Computed values

According to DFT-r2SCAN, Ba$_3$GeSe$_4$ [Pm-3m] (remark: doubtful) has a theoretical band gap of 1.11 eV. According to DFT (LDA), BaAlGeH [P3m1] (-2.25% uniaxial deformation along [0001]) has an energy relative to the unstrained cell of 1.814 meV/atom and a uniaxial stress, positive in tension of -1.272 GPa.